Simulation summary

ωB97X-D3(BJ) predicts that the addition RuOF4(g) + HI(g) → Ru(OH)F4I(g) has a Hirshfeld charge on the Ru in the first reactant of 1.00 e, a H-I distance (reacting bond in the second reactant) of 1.61 Å and a H-I Mayer bond order (reacting bond in the second reactant) of 0.99.